B2 ruthenium monosilicide, r2SCAN-relaxed structure by r2SCAN+SOC + Boltzmann transport with a constant mean free path (remark: not checked against measurements) => [ρ(B) − ρ(0)]/ρ(0) (orbital, B ⊥ J, mean of three axes, Bλ = 100 T nm) 2.9 %, [ρ(B) − ρ(0)]/ρ(0) (orbital, B ⊥ J, mean of three axes, Bλ = 1000 T nm) 58 %, orbital magnetoresistance with field parallel to current (average of three axes, B times mean free path = 100 T nm) 2.1 %, orbital magnetoresistance with field parallel to current (average of three axes, B times mean free path = 1000 T nm) 28 %